Calculated properties

(Bi, Li) co-doped CaTiO3 perovskite (1 Bi and 1 Li on Ca sites per 8 f.u.), most stable of the arrangements considered, mechanically free, symmetry Pm, pseudocubic a, b, c from shortest to longest / PBEsol on r2SCAN+rVV10 geometries (remark: not checked against measurements) / mean Born dynamical charge of calcium in the a direction: 2.46 e / bb component of the Born effective charge tensor averaged over Ca sites: 2.41 e / average Born effective charge of Ca along the c axis: 2.56 e / mean Born dynamical charge of bismuth in the a direction: 4.72 e / bb component of the Born effective charge tensor averaged over Bi sites: 5.04 e / average Born effective charge of Bi along the c axis: 4.58 e
slab model of the orthorhombic Pca21 ZrO2 (101) surface (free-standing, 8 cation layers), polarization along c, H2O adsorbed on both sides, 1 per side per 37 Å² surface cell / PBEsol on r2SCAN+rVV10 geometries (remark: not checked against measurements; it may have no barrier to the lower form; sensitive to the arrangement of H; only metastable) / vacuum level on the side the polarization points toward minus that on the opposite side: -1.45 eV
first transition state for Sn–O bond cleavage in SnF3-OSn(OH)3 (SnO2 cluster model) by HF in water, 3 further explicit waters, etchant at 1 mol/L, a path on which the metal first binds the new group; at this point: Sn-F forms and H transfer / B3LYP-D4/C-PCM / length of the Sn–O bond to the leaving group: 2.084 angstrom / unsigned wavenumber of the imaginary mode: 52 cm⁻¹ / length of the partially formed Sn-F bond: 3.480 angstrom / angle between the forming bond and the leaving-group bond: 88 degrees
single O atom inserted into amorphous Ta50N32O18, without quantum tunnelling, averaged across cells / r2SCAN + harmonic transition-state theory (remark: not checked against measurements; the glass itself settled at a site, which makes this unsure; a most stable site has a host atom moved to another place, and a lower one may have been missed; the chain of hops may not join up in DFT; exchange with the host's own atoms wasn't searched, and may be easier; for H in metallic glasses such barriers are mostly above the measured ones; a learned potential made the glass; may be off by several orders of magnitude) / log10 of the diffusion coefficient in m²/s at 25 °C: -48.2 / log10 of the diffusion coefficient in m²/s at 100 °C: -39.8
m-HfO2(-111) carrying 2.3 terminal OH/nm², 2.3 bridging OH/nm² and 2.3 H2O/nm², reaction O-H* + ZnEt2 → O-ZnEt* + C2H6 (first ligand exchange), slab model with a 1.31 nm² lateral cell / transition-state theory on HSE06-D3(BJ)//r2SCAN+rVV10 (remark: r2SCAN+rVV10 missed its lab check on barriers; other bonds change too) / log10 k (s⁻¹) for barrier crossing from the adsorbed state, 100 °C: 6.6 / log10 k (s⁻¹) for barrier crossing from the adsorbed state, 200 °C: 8.1 / log10 k (s⁻¹) for barrier crossing from the adsorbed state, 300 °C: 9.1 / log10 k (s⁻¹) for barrier crossing from the adsorbed state, 400 °C: 9.8
rupture of the Si-N bond of Si(NHSiH3)F2-NHSiH3 (cluster model of silicon nitride) in aqueous solution by the anion HO2⁻ with its O-O bond kept, 3 additional explicit water molecules, 1 M etchant, associative mechanism / ωB97M-V/SMD//B3LYP-D4 (remark: this method missed its lab check) / electronic energy of the post-reaction complex with respect to the separated reactants: -129.3 kJ/mol
product complex of the gas-phase ligand exchange Ir(EtCp)(CO)2 + Al(CH3)3 → Ir(CH3)(CO)2 + Al(EtCp)(CH3)2, multiplicity: singlet / r2SCAN-D4//ωB97X-D3(BJ) (remark: not checked against measurements) / enthalpy change from the free reactants at 298 K: -21.8 kJ/mol
Cu-for-Si substitution at the (211) twin boundary in C11b WSi2, solute swapped for a Si atom 1.2 Å from the plane of the boundary, one per 0.85 nm² of boundary area / r²SCAN (remark: not checked against measurements) / bulk-to-segregation-site energy difference for the solute, substitutional in bulk WSi2 as reference (negative = exothermic segregation): -0.19 eV
alpha-aluminum oxide, H–Ca defect pair (H_i–Ca_Al), charge +2, spin 1, about C1 symmetry, nucleus: Al with 6 O at 1.80 to 2.19 Å, 2.19 Å from the atom with the most spin / HSE06 (remark: the isotropic part lacks core polarization) / aluminum-27 A-tensor principal value closest to zero: -11.1 MHz / ²⁷Al principal hyperfine constant A_ii (middle in magnitude): -11.7 MHz / largest-magnitude principal value of the ²⁷Al hyperfine tensor: -12.0 MHz
gas-phase ligand-exchange reaction MoH2(O)Cl2 + BH3 → MoH3(O)Cl + BH2Cl / ωB97M-V//ωB97X-D3(BJ) (remark: not checked against measurements) / ΔH_rxn at 298 K: -16.4 kJ/mol / Gibbs free energy of reaction at 100 °C and 1 bar: -22.3 kJ/mol / Gibbs free energy of reaction at 200 °C and 1 bar: -23.8 kJ/mol / Gibbs free energy of reaction at 300 °C and 1 bar: -25.3 kJ/mol / Gibbs free energy of reaction at 400 °C and 1 bar: -26.8 kJ/mol
HfSi(210) surface reaction HfI4* → HfI3* + I* (Si-terminated slab, cell edges b < c < a) / harmonic transition-state theory on RPBE//rev-vdW-DF2 / log10(k_f/s⁻¹) at 200 °C: 9.9 / log10(k_f/s⁻¹) at 300 °C: 10.3 / log10(k_f/s⁻¹) at 400 °C: 10.6 / log10(k_rev/s⁻¹) at 300 °C, per site at unit coverages: 8.8 / log₁₀ of the surface reaction probability per collision from the gas phase at 300 °C: 0.0
silver segregated at the Ru(0001)∥N-terminated WC-type TaN(0001) coincidence interface, Γ = 1/1.01 atoms/nm², 16:13 interface supercell, twisted by 13.9°, TaN lattice strained 2.2% and 2.2% / RPBE (remark: the same calculation in r2SCAN missed its lab check; an idealized interface, with no sites tried inside the TaN; the fracture surfaces are metastable) / Rice-Wang ΔW_sep per solute, solute retained on the cleaved Ru surface (< 0 embrittling): -1.18 eV
germanium, C–Bi defect pair (CGe–BiGe), experimental lattice constants, q = -1 / r²SCAN / avg. Bader charge (2 Ge sites, 4.7 Å from defect center): -0.01 e / net atomic charge from Bader analysis for one Ge atom 4.9 Å from the center of the defect: -0.02 e / net atomic charge from Bader analysis for one Ge atom 5.4 Å from the center of the defect: -0.01 e
F-43m phase of SiGe with Be-for-Ge substitution at 6.25% of the Ge positions (doping level 1.5×10²¹ cm⁻³), atomically ordered alloy, neutral dopants on a regular lattice, r2SCAN cell of the dopant-free crystal, SOC off / HSE06 on r2SCAN geometries (remark: this method missed its lab check) / computed energy gap change due to doping, between the band edges of host character: -0.174 eV
bare MgO(100), ordered monolayer of the carboxylic acid C5H10O2 (R-COOH → RCOO* + H*, R = butyl, H* on a surface anion), 3.25 molecules per nm², 2 per cell / r2SCAN+rVV10 on rev-vdW-DF2 geometries (remark: this kind of calculation missed its lab check; such changes were mostly too negative) / work function shift ΔΦ on coating (vacuum-level step, excluding band bending): 0.52 eV
amorphous In-Ga-Zn oxide (In:Ga:Zn = 1:4:1), Ga atom (bonded to 4 O at 1.81 to 1.92 Å) (the higher in coupling of 2 such), defect-free, quenched sample 7 / HSE06 on r2SCAN geometries (remark: such values missed their lab check; a learned potential made the glass) / NQCC C_Q for Ga-71: 16.2 MHz
dangling bond on a Ga atom bonded to three N, with H added, near the interface of HfO2 on GaN(0001), interface 1 (HfO2 on Ga-polar GaN(0001)), 0.7 Å into the GaN / r²SCAN (remark: one site in one model; a lower structure may be missing; a form with H as a separate proton is probably lower; not checked against measurements) / E_b (>0 bound) vs. interstitial H at 5.1 Å in GaN, E_F = E_VBM(GaN): -1.65 eV
amorphous Ga-Zn oxide (Ga:Zn = 1:2), Zn atom (bonded to 4 O at 1.88 to 2.21 Å), defect-free, quenched sample 5 / HSE06 on r2SCAN geometries (remark: such values missed their lab check; a learned potential made the glass) / C_Q (e²qQ/h) of ⁶⁷Zn: 32.7 MHz
single cobalt adatom on the (100) surface of copper whose outermost layer is 25 at.% cobalt / GGA-PBEsol (remark: a lower site may have been missed; the added element's arrangement is assumed) / energy change for site exchange with a surface atom: -0.268 eV
bixbyite indium(III) oxide, O–H defect pair (O_i–H_i), net spin moment: 1 μB for charge +2, 0 μB for charge +1, metastable defect configuration for charge +2 / HISS (remark: the pair isn't bound at some charges; such values missed their lab check) / vertical emission energy for radiative capture of an electron by the defect in charge state +2: 1.13 eV
cubic rhodium aluminide (Pm-3m), Os diffusing by the vacancy mechanism, Rh sublattice, paired with V_Rh, rich limits at the elemental references or the onset of spontaneous vacancy formation, other compounds not considered / optB86b-vdW on r2SCAN geometries (remark: the same calculation in r2SCAN missed its lab check; diffusion in real samples may be far faster) / diffusion activation energy at the equilibrium vacancy concentration under Rh-rich conditions: 6.19 eV / diffusion activation energy at the equilibrium vacancy concentration under Al-rich conditions: 4.46 eV
reaction CH4* → CH3* + H* on Al-terminated γ-TiAl(110) precovered with 4.4 Al(CH3) per nm², slab area 1.37 × 10⁻¹⁴ cm² per cell / r2SCAN+rVV10//rev-vdW-DF2 (remark: the same calculation in rev-vdW-DF2 missed its lab check on clean surfaces' barriers; the slab's lower magnetic state isn't used) / activation energy (E_a) relative to the adsorbed reactant state: 1.89 eV / reverse reaction barrier with respect to separately adsorbed products: 1.25 eV / transition-state energy relative to the gas-phase reactant: 1.74 eV / change in transition-state energy from the clean surface, with both energies relative to the gas: 0.33 eV
Q³ α-cristobalite SiO2(101) surface (4.9 SiOH nm⁻²), band of the bend of OH bonded to Si (mixed with the Si-O stretch of OH bonded to Si; motion of the slab's own bonds; 3 modes per cell) at the reacting site before the step O-H* + Si(nPr)(OMe)3 → O-Si(OMe)3* + C3H8, computational cell 1.6 nm² in area / rev-vdW-DF2 (remark: such values missed their lab check in r2SCAN+rVV10) / intensity-weighted average harmonic wavenumber: 976 cm⁻¹
cubic ordered Mg0.25Zn0.75Se (P-43m), Si at the Se position (SiSe), ordered phase of the alloy / r²SCAN (remark: the spin is unsure) / local magnetic moment on the Si atom in charge state -1, within its PAW sphere: 0.21 μ_B